Simulation summary

At the DFT-r2SCAN level, Ca2ZnAs2 (#72) shows an elastic constant (C11) of 74.1 GPa, an elastic constant (C12) of 50.5 GPa, an elastic constant (C13) of 41.6 GPa, an elastic constant (C22) of 95.4 GPa, an elastic constant (C23) of 31.2 GPa and an elastic constant (C33) of 88.9 GPa.